[ωB97M-V//ωB97X-D3(BJ)] gaseous MnMe(CO)4, name: tetracarbonyl(methyl)manganese: Mn 3d share of the extra electron's orbital in the relaxed anion = 48 %, C 2p share of the extra electron's orbital in the relaxed anion = 27 %, O 2p share of the extra electron's orbital in the relaxed anion = 12 %, C 2s share of the extra electron's orbital in the relaxed anion = 5 %, share of the extra electron's orbital in the relaxed anion that lies outside the free atoms' occupied shells = 5 %, root-mean-square radius of the extra electron's orbital in the relaxed anion = 1.7 Å
[scalar-relativistic r2SCAN] isolated neutral In–Re atom pair, lowest electronic state found, spin-unrestricted: expectation value of S² (1.5 Å apart) = 2.04, expectation value of S² (1.6 Å apart) = 2.53, expectation value of S² (1.8 Å apart) = 6.11, expectation value of S² (2 Å apart) = 6.16, expectation value of S² (2.2 Å apart) = 6.26, expectation value of S² (2.4 Å apart) = 6.11
[PBEsol on rescaled r2SCAN geometries (VASP)] Au (Fm-3m, no. 225), Au-site As at the (111) ISF, relative to its site in the bulk (remark: not checked against measurements): site energy (1.2 Å from the fault's middle, in hexagonal stacking) = -0.089 eV, site energy (3.6 Å from the fault's middle, in cubic stacking) = -0.049 eV
[r2SCAN] an extra N atom in amorphous Ta36Si14N50, in one cell, at the highest saddle of the easiest endless path, with nearby atoms Si 2.03, Ta 2.09, Ta 2.09, Si 2.19, Si 2.20, Ta 2.51 Å away, without zero-point energy (remark: not checked against measurements; exchange with the host's own atoms wasn't searched, and may be easier; for H in metallic glasses such barriers are mostly above the measured ones; a learned potential made the glass): activation energy of permeation (per atom, from N2 gas) = 1.12 eV, activation energy of diffusion = 2.87 eV
[LAK on r2SCAN geometries] amorphous In-Ga-Zn oxide (In:Ga:Zn = 3:2:1), In atom (neighbours O at 2.00, 2.12, 2.16 and 2.19 Å; nearest metal Ga at 2.83 Å; 1.94 Å from the defect) at an O vacancy (charge +1; the missing O was bonded to 3 In and 1 Ga; nearest metals Ga at 1.5 Å, In at 1.9 Å, In at 2.3 Å, In at 2.9 Å and Ga at 3.7 Å) (remark: a learned potential made the glass; this form is never the stable one in HSE06): net s spin on the atom (in its PAW sphere) = 0.026 electrons, net p spin on the atom (in its PAW sphere) = 0.047 electrons, net d spin on the atom (in its PAW sphere) = 0.015 electrons
[PBEsol on HSE06 geometries] β-Ga₂O₃ (C2/m, no. 12), pair made of O-site F and a Ga monovacancy, charge -1, spin 1/2, on the Ga site with 4 O at a mean 1.84 Å and the O site with 3 Ga at a mean 1.91 Å, about Cs symmetry, nucleus: Ga with 6 O at 1.91 to 2.09 Å, 1.97 Å from the atom with the most spin, mean of 2 alike (remark: the isotropic part lacks core polarization): isotropic ⁶⁹Ga hyperfine coupling a = -91.5 MHz, axial ⁶⁹Ga hyperfine coupling b (A∥ = a + 2b) = -0.43 MHz
[HSE06 on r2SCAN geometries] amorphous Ga-Zn oxide (Ga:Zn = 1:1), O atom (bonded to 1 Ga and 3 Zn; 2.56 Å from the defect) at interstitial H (charge -1; as H on metal; nearest metals Zn at 1.7 Å, Zn at 1.9 Å, Zn at 2.3 Å, Zn at 2.8 Å and Zn at 3.0 Å) (remark: such values missed their lab check; a learned potential made the glass; usually not the lowest form at this charge; includes a lasting rearrangement of the glass): quadrupole coupling C_Q of ¹⁷O = 2.36 MHz
[HSE06] amorphous indium zinc oxide (1:2 In:Zn) with one O replaced by N, at an O site originally bonded to Zn at 1.88 Å, Zn at 1.92 Å, Zn at 1.94 Å, Zn at 2.12 Å (remark: a learned potential made the glass; not checked against measurements, and a related check on crystals missed; a single hole may be bound too weakly; one site in one model): effective correlation energy U = 0.29 eV
[PBEsol at r2SCAN's lattice] diamond cubic Si (Fd-3m, no. 227), pair made of a Ge substitutional and an O interstitial defect, charge 0, C1 but nearly Cs symmetry: mean distance from O to 2 Si neighbours (for the defect's O, 64-site cell, one k-point) = 1.635 Å
[harmonic transition-state theory on r2SCAN+rVV10//rev-vdW-DF2] cyclo[C(CHC)CH(O)CHCHCHCH]* → cyclo[C(CHC)CH(O)CHCCHCH]* + H* on Ru(10-11) (remark: the same calculation in rev-vdW-DF2 missed its lab check on barriers): log10 of the forward rate constant in s⁻¹ (200 °C) = 7.2, log10 of the forward rate constant in s⁻¹ (300 °C) = 8.2, log10 of the forward rate constant in s⁻¹ (400 °C) = 9.0, log10 of the backward rate constant in s⁻¹ (300 °C, per site at unit coverages) = 6.5
[PBEsol] the 180° domain wall on (100) in polar orthorhombic (Pca21) ZrO2, with the tetragonal pattern reversed and the polar layers in register, strained across the polar axis by -1.5% along a and 0% along b (remark: not checked against measurements): wall energy = 203.5 mJ/m², barrier for the whole wall to move one step (with oxygen crossing the cation plane) = 31.6 mJ/m², change in polarization across the wall (with oxygen crossing the cation plane) = 132.0 μC/cm²
[PBEsol] Ca:ZrO₂, tetragonal P42/nmc, 3.12% cation-site substitution with 1.56% compensating and 1.56% additional uncompensated O-site vacancies, stress-free, one quasi-random Zr31CaO62 cell (remark: not checked against measurements): mean optical permittivity = 5.81
[r2SCAN] heavily hydrogen-doped SnO₂ (P42/mnm) with 1.04% oxygen-site substitution (5.7×10²⁰ cm⁻³), periodic array of neutral dopants, at the undoped r2SCAN lattice, no spin-orbit coupling (remark: not checked against measurements): band velocity relative to the undoped band's (corrected for the array's band folding, at the Fermi surface) = 0.89, spectral weight kept by the unfolded band (at the Fermi surface) = 92 %, share of the band on H (at the Fermi surface) = 0.5 %, share of the band on the replaced atom before doping (at the Fermi surface) = 0.5 %
[r2SCAN] underdense amorphous InGaZnO₄ of density 5.24 g/cm³, O atom (bonded to 1 In, 1 Ga and 1 Zn; 3.00 Å from the defect) at an O vacancy (charge +2; the missing O was bonded to 2 Ga and 2 Zn; nearest metals Zn at 1.8 Å, Zn at 2.5 Å, Ga at 2.5 Å, Ga at 2.6 Å and Zn at 3.5 Å) (remark: not checked against measurements; a learned potential made the glass; includes a lasting rearrangement of the glass; without the cell's charged background, about 0.2 eV higher per unit of positive charge; with the core hole its sign may differ): initial-state O 1s binding-energy shift (relative to its element's mean in the defect-free film) = -0.51 eV, initial-state O 1s binding-energy shift (relative to the same atom without the defect) = -0.61 eV
[HSE06] monoclinic HfO₂ (P2₁/c, no. 14), Ag interstitial defect, net spin 1 μB at charge +2 and 0 μB at charge +1: mass-weighted displacement ΔQ between the charge states (+2/+1) = 8.50 amu^½ Å, largest displacement of an atom between the charge states (+2/+1) = 0.73 Å
[ωB97X-D3(BJ)] gaseous SiH2FI⁻, doublet, anion of: fluoroiodosilane: zero-point energy = 0.503 eV, lowest harmonic wavenumber = 141 cm-1, highest harmonic wavenumber = 2152 cm-1